hydroxylated α-cristobalite SiO2(101) (single silanols, 4.9 OH/nm²), reaction O-H* + AsCl3 → O-AsCl2* + HCl (first ligand exchange), 1.63 nm² surface cell by HSE06-D3(BJ)//r2SCAN+rVV10 with a CCSD(T) cluster correction (remark: not checked against measurements) => E_ads before reaction (negative = bound) -0.61 eV, energy of the separated products relative to the separated reactants -0.05 eV, pre-desorption reaction energy E_rxn (vs. separated reactants) -0.32 eV, energy required to desorb the gaseous product 0.26 eV